First-principles data

| crystal | symmetry | theory | result | observed |
|---|---|---|---|---|
| Ba3Cu4As4 | C2/m | r2SCAN | D_calc 6.14 g/cc; energy relative to competing phases 22 meV per atom; cohesive energy 3.77 eV per atom; total DOS at the Fermi energy 0.16 per eV per atom | - |
| Sb2TeI | No. 166 | r2SCAN+rVV10 | D_calc 5.87 g/cc; energy relative to competing phases 17 meV per atom; cohesive energy 2.57 eV per atom; total DOS at the Fermi energy 0.01 per eV per atom | - |
| NdCdAsO | No. 129 | r2SCAN+rVV10 | D_calc 7.28 g/cc; energy relative to competing phases -54 meV per atom | - |
| scandium carbide Sc2C | No. 164 | rev-vdW-DF2 | D_calc 3.19 g/cc; energy relative to competing phases 38 meV per atom; total DOS at the Fermi energy 0.99 per eV per atom | - |
| Sr2GaGeP | P21/m | r2SCAN | D_calc 4.06 g/cc; energy relative to competing phases 36 meV per atom; cohesive energy 3.61 eV per atom | - |
| calcium lead tin telluride Ca2PbSnTe4 | No. 123 | r2SCAN+rVV10 | D_calc 5.83 g/cc; energy relative to competing phases 9 meV per atom; cohesive energy 3.77 eV per atom | - |
| Al2TeS2 | No. 109 | r2SCAN+rVV10 | D_calc 3.24 g/cc; energy relative to competing phases -7 meV per atom; cohesive energy 4.24 eV per atom | - |
| Ni4Pd5 intermetallic | No. 71 | r2SCAN+rVV10 | D_calc 10.82 g/cc; energy relative to competing phases 33 meV per atom; cohesive energy 4.64 eV per atom; total DOS at the Fermi energy 0.96 per eV per atom | - |
| Fe5GaAl2 intermetallic | No. 139 | r2SCAN | D_calc 6.67 g/cc; cohesive energy 4.28 eV per atom | - |
| CaTa2Ru3 intermetallic | No. 123 | r2SCAN | D_calc 11.38 g/cc; energy relative to competing phases -5 meV per atom; cohesive energy 6.49 eV per atom; total DOS at the Fermi energy 0.28 per eV per atom | - |
| cesium silver fluoride Cs2Ag2F5 | No. 123 | r2SCAN+rVV10 | D_calc 5.56 g/cc; energy relative to competing phases 30 meV per atom; cohesive energy 3.45 eV per atom; total DOS at the Fermi energy 0.20 per eV per atom | - |
| MgP4O6Cl10 | No. 2 | r2SCAN+rVV10 | D_calc 2.13 g/cc; energy relative to competing phases -16 meV per atom; cohesive energy 3.85 eV per atom | density = 2.04 g/cm³ (single crystal, X-ray density, X-ray diffraction) |
| Al2TiO5 | Pnma | r2SCAN | D_calc 3.90 g/cc; energy relative to competing phases 298 meV per atom; cohesive energy 6.28 eV per atom | Al2TiO5 (Cmcm): density = 3.68 g/cm³ (theoretical full density) |
| Ga4GeSb2Te | I-42m | r2SCAN+rVV10 | D_calc 5.48 g/cc; energy relative to competing phases 5 meV per atom; cohesive energy 3.23 eV per atom | - |
| thallium tin phosphide TlSnP | No. 186 | r2SCAN+rVV10 | D_calc 7.28 g/cc; cohesive energy 3.14 eV per atom; total DOS at the Fermi energy 0.31 per eV per atom | - |
| ZnAlAsS | No. 25 | r2SCAN | D_calc 3.90 g/cc; energy relative to competing phases 45 meV per atom; cohesive energy 3.48 eV per atom | - |
| Cu2SnSe2S | No. 9 | r2SCAN | D_calc 5.45 g/cc; energy relative to competing phases 32 meV per atom; cohesive energy 3.52 eV per atom | - |
| Rh3P2 | P-4m2 | r2SCAN+rVV10 | D_calc 8.94 g/cc; energy relative to competing phases 64 meV per atom; cohesive energy 5.67 eV per atom; total DOS at the Fermi energy 0.44 per eV per atom | - |
| Ga4As3N | No. 215 | r2SCAN | D_calc 5.54 g/cc; energy relative to competing phases 221 meV per atom; cohesive energy 3.38 eV per atom; total DOS at the Fermi energy 0.05 per eV per atom | - |
| yttrium tin telluride Y4SnTe3 | No. 65 | r2SCAN+rVV10 | D_calc 6.04 g/cc; energy relative to competing phases 4 meV per atom; cohesive energy 4.99 eV per atom; total DOS at the Fermi energy 0.36 per eV per atom | - |
| VO2(M1) | P21/c | r2SCAN+U | D_calc 4.64 g/cc; energy relative to competing phases 9 meV per atom | density = 4.65 g/cm³ (specific gravity) |
| potassium cadmium scandium telluride KCdScTe3 | No. 63 | r2SCAN+rVV10 | D_calc 5.03 g/cc; energy relative to competing phases 39 meV per atom; cohesive energy 3.45 eV per atom | - |
| FeCo2 intermetallic | No. 123 | r2SCAN | D_calc 8.54 g/cc; energy relative to competing phases 11 meV per atom; cohesive energy 4.84 eV per atom; total DOS at the Fermi energy 0.72 per eV per atom | - |
| ZnNi2O3(O2) | C2/m | r2SCAN | D_calc 5.14 g/cc; energy relative to competing phases 140 meV per atom; cohesive energy 4.10 eV per atom; total DOS at the Fermi energy 0.12 per eV per atom | - |